{"compound": "BaCu₃AsS", "space_group": "P3m1", "method": "r²SCAN", "density [g/cm³]": 5.08, "energy above competing phases [meV/atom]": 150, "cohesive energy [eV/atom]": 3.92}
{"compound": "NiMo₂O₆", "space_group": "P4₂/mnm", "method": "r²SCAN+U", "density [g/cm³]": 5.97}
{"compound": "Mn₄Si", "space_group": "I4/m", "method": "r²SCAN", "density [g/cm³]": 6.17, "cohesive energy [eV/atom]": 3.70, "states at Fermi level [per eV per atom]": 0.48}
{"compound": "NaLi₃Ag₂S₃", "space_group": "Ama2", "method": "GGA-PBE", "density [g/cm³]": 3.37, "cohesive energy [eV/atom]": 3.13}
{"compound": "GdCoAl", "space_group": "R-3m", "method": "r²SCAN", "density [g/cm³]": 7.42, "energy above competing phases [meV/atom]": 81, "cohesive energy [eV/atom]": 4.41, "states at Fermi level [per eV per atom]": 0.66}
{"compound": "BaPdP₂", "space_group": "Cmcm", "method": "r²SCAN", "density [g/cm³]": 4.45, "energy above competing phases [meV/atom]": 247, "cohesive energy [eV/atom]": 3.95, "states at Fermi level [per eV per atom]": 0.49}
{"compound": "TlYI4", "space_group": "P-1", "method": "r²SCAN", "density [g/cm³]": 4.93, "energy above competing phases [meV/atom]": 38, "cohesive energy [eV/atom]": 3.19}
{"compound": "CaBi₂Te₄", "space_group": "R-3m", "method": "r²SCAN+rVV10", "density [g/cm³]": 6.71, "energy above competing phases [meV/atom]": 11, "cohesive energy [eV/atom]": 3.21}